MnSb2F12 [P-1] by r2SCAN+U+rVV10 => manganese electric field gradient (V_zz) -0.47 ×10²¹ V/m², manganese electric field gradient (EFG) asymmetry parameter 0.17, magnitude of C_Q(Mn) 3.77 MHz, highest nuclear quadrupole resonance frequency of manganese 1.13 MHz, antimony electric field gradient (V_zz) 5.67 ×10²¹ V/m², antimony electric field gradient (EFG) asymmetry parameter 0.24
C8H12N2NiO4S [Pmc21, no. 26] by r2SCAN+rVV10 => effective density of states in the valence band at room temperature 4.2e+20 per cm³, energy separation to the next valence band of the same spin 0.00 eV, separation of the valence-band edges of the two spin channels 0.16 eV
Pb2BrCl3 [P3m1] by r2SCAN+rVV10 => minimum lead–chlorine bond distance d_min 2.90 Å, minimum lead–bromine bond distance d_min 3.04 Å
LaZn2Ge2 [I4/mmm, no. 139] by r²SCAN => imaginary part of the dielectric constant due to interband transitions at 0.5 eV 27, imaginary part of the dielectric constant due to interband transitions at 0.75 eV 21, imaginary part of the dielectric constant due to interband transitions at 1 eV 26, imaginary part of the dielectric constant due to interband transitions at 1.25 eV 30, imaginary part of the dielectric constant due to interband transitions at 1.5 eV 30, imaginary part of the dielectric constant due to interband transitions at 2 eV 21
Hf3Ni2Cu3 [P-62m, no. 189] by r²SCAN => spectral position of the reflectivity minimum 520 nm, dip reflectance 48 %
BaPtSn4 [Cmcm, no. 63] by r²SCAN => plasma frequency 4.30 eV, rms Fermi velocity ⟨v_F²⟩^(1/2) 6.18 ×10⁵ m/s, ρ·λ 17.8 ×10⁻¹⁶ Ω m², lowest Drude plasma frequency 4.10 eV, largest principal plasma frequency 4.40 eV, ρ × λ (best axis) 17.0 ×10⁻¹⁶ Ω m²
CrMnFeGa [F-43m, no. 216] by r²SCAN => real part of the dielectric constant at a wavelength of 633 nm 16, imaginary part of the dielectric function at 633 nm 15
K3Sr2NpO6 [C2/m, no. 12] by r2SCAN+U => absolute local spin moment on Np including SOC 1.73 μ_B, net spin magnetisation including spin-orbit coupling 1.88 μB per formula unit